DFT results

| compound | case | theory | remark | shortest Cu-S distance (Cu with 6 neighbors) [Å] | longest Cu-S distance (Cu with 6 neighbors) [Å] | shortest Al-S distance (Al with 6 neighbors) [Å] | longest Al-S distance (Al with 6 neighbors) [Å] |
|---|---|---|---|---|---|---|---|
| CuAlP2S6 monolayer, CuInP2S6 structure type | uniform polarization reversal at fixed lattice, at the transition state | r2SCAN+rVV10 | not checked against measurements | 2.42 | 2.77 | 2.45 | 2.47 |